Simulation summary

formula & symmetry & method & result \\
\hline
Ti2GeO6 & P42/mnm & r²SCAN & r2SCAN gap without the coupling 1.77 eV \\
CaO2 & C2/c, no. 15 & r²SCAN & field gradient Vzz (Ca) 0.92 ×10²¹ V/m²; field gradient's asymmetry (Ca) 0.51; quadrupole coupling size (Ca) 0.910 MHz; highest NQR line (Ca) 0.190 MHz; field gradient Vzz (O) 29.5 ×10²¹ V/m²; field gradient's asymmetry (O) 0.08 \\